Ag1 Ca2 Sn2 [C2/m] / DFT-r2SCAN / intraband plasma frequency 3.17 eV / square root of the mean-square Fermi velocity 5.67 ×10⁵ m/s / ρ·λ 28.8 ×10⁻¹⁶ Ω m² / minimum plasma frequency 2.56 eV / largest principal plasma frequency 3.83 eV / best-axis ρλ 20.3 ×10⁻¹⁶ Ω m²
In4 Sr1 Y3 [P4/mmm] / DFT-r2SCAN / intraband plasma frequency 3.82 eV / square root of the mean-square Fermi velocity 5.43 ×10⁵ m/s / ρ·λ 20.4 ×10⁻¹⁶ Ω m² / minimum plasma frequency 3.73 eV / largest principal plasma frequency 3.99 eV / best-axis ρλ 19.5 ×10⁻¹⁶ Ω m²
Bi1 In2 Sn1 [Pmmn] / r2SCAN+rVV10 / intraband plasma frequency 7.14 eV / square root of the mean-square Fermi velocity 11.6 ×10⁵ m/s / ρ·λ 11.8 ×10⁻¹⁶ Ω m² / minimum plasma frequency 5.92 eV / largest principal plasma frequency 8.25 eV / best-axis ρλ 9.14 ×10⁻¹⁶ Ω m²
Ag1 Cu1 In1 [Pnma] / DFT-r2SCAN / intraband plasma frequency 7.03 eV / square root of the mean-square Fermi velocity 11.9 ×10⁵ m/s / ρ·λ 12.3 ×10⁻¹⁶ Ω m² / minimum plasma frequency 6.38 eV / largest principal plasma frequency 7.34 eV / best-axis ρλ 11.4 ×10⁻¹⁶ Ω m²
Ca3Pt3Ga8 [C2/m] / DFT-r2SCAN / intraband plasma frequency 3.67 eV / square root of the mean-square Fermi velocity 5.33 ×10⁵ m/s / ρ·λ 21.6 ×10⁻¹⁶ Ω m² / minimum plasma frequency 2.55 eV / largest principal plasma frequency 4.85 eV / best-axis ρλ 12.5 ×10⁻¹⁶ Ω m²
C2 Ge1 V4 [R-3m] / DFT-r2SCAN / intraband plasma frequency 3.40 eV / square root of the mean-square Fermi velocity 2.86 ×10⁵ m/s / ρ·λ 14.3 ×10⁻¹⁶ Ω m² / minimum plasma frequency 3.06 eV / largest principal plasma frequency 3.56 eV / best-axis ρλ 12.5 ×10⁻¹⁶ Ω m²
Y3BBi [Pm-3m] / r2SCAN+rVV10 / intraband plasma frequency 3.44 eV / square root of the mean-square Fermi velocity 4.64 ×10⁵ m/s / ρ·λ 20.1 ×10⁻¹⁶ Ω m²
B3 Cr1 V1 [Cmcm] / DFT-r2SCAN / intraband plasma frequency 2.83 eV / square root of the mean-square Fermi velocity 2.48 ×10⁵ m/s / ρ·λ 16.6 ×10⁻¹⁶ Ω m² / minimum plasma frequency 2.55 eV / largest principal plasma frequency 3.24 eV / best-axis ρλ 13.2 ×10⁻¹⁶ Ω m²
Ca2 Ge7 Rh12 [P-6] / DFT-r2SCAN / intraband plasma frequency 1.98 eV / square root of the mean-square Fermi velocity 2.19 ×10⁵ m/s / ρ·λ 30.8 ×10⁻¹⁶ Ω m² / minimum plasma frequency 1.82 eV / largest principal plasma frequency 2.27 eV / best-axis ρλ 21.2 ×10⁻¹⁶ Ω m²
Ba3 Na1 O6 Pd1 [R-3c] / DFT-r2SCAN / intraband plasma frequency 0.81 eV / square root of the mean-square Fermi velocity 0.79 ×10⁵ m/s / ρ·λ 64.6 ×10⁻¹⁶ Ω m² / minimum plasma frequency 0.80 eV / largest principal plasma frequency 0.82 eV / best-axis ρλ 61.5 ×10⁻¹⁶ Ω m²
PdBi [Cmc21] / DFT-r2SCAN / intraband plasma frequency 4.94 eV / square root of the mean-square Fermi velocity 7.11 ×10⁵ m/s / ρ·λ 15.0 ×10⁻¹⁶ Ω m² / minimum plasma frequency 4.86 eV / largest principal plasma frequency 5.03 eV / best-axis ρλ 14.6 ×10⁻¹⁶ Ω m²
Hf2Pd2Cu2InGa [P-4m2] / DFT-r2SCAN / intraband plasma frequency 4.09 eV / square root of the mean-square Fermi velocity 5.56 ×10⁵ m/s / ρ·λ 17.0 ×10⁻¹⁶ Ω m² / minimum plasma frequency 3.84 eV / largest principal plasma frequency 4.21 eV / best-axis ρλ 16.1 ×10⁻¹⁶ Ω m²
Pt3 Sc2 Zr1 [Cmmm] / DFT-r2SCAN / intraband plasma frequency 6.03 eV / square root of the mean-square Fermi velocity 5.88 ×10⁵ m/s / ρ·λ 8.36 ×10⁻¹⁶ Ω m² / minimum plasma frequency 5.61 eV / largest principal plasma frequency 6.31 eV / best-axis ρλ 7.65 ×10⁻¹⁶ Ω m²
Pd15 Sc1 Zn4 [P4/mmm] / DFT-r2SCAN / intraband plasma frequency 4.16 eV / square root of the mean-square Fermi velocity 3.20 ×10⁵ m/s / ρ·λ 11.1 ×10⁻¹⁶ Ω m² / minimum plasma frequency 3.47 eV / largest principal plasma frequency 4.46 eV / best-axis ρλ 9.91 ×10⁻¹⁶ Ω m²
La2 Sn2 Sr1 [P4/mbm] / DFT-r2SCAN / intraband plasma frequency 1.37 eV / square root of the mean-square Fermi velocity 2.75 ×10⁵ m/s / ρ·λ 78.4 ×10⁻¹⁶ Ω m² / minimum plasma frequency 0.98 eV / largest principal plasma frequency 1.94 eV / best-axis ρλ 41.7 ×10⁻¹⁶ Ω m²
Al1 Au4 Cu1 [Cmmm] / DFT-r2SCAN / intraband plasma frequency 7.36 eV / square root of the mean-square Fermi velocity 10.7 ×10⁵ m/s / ρ·λ 10.2 ×10⁻¹⁶ Ω m² / minimum plasma frequency 6.99 eV / largest principal plasma frequency 7.65 eV / best-axis ρλ 9.47 ×10⁻¹⁶ Ω m²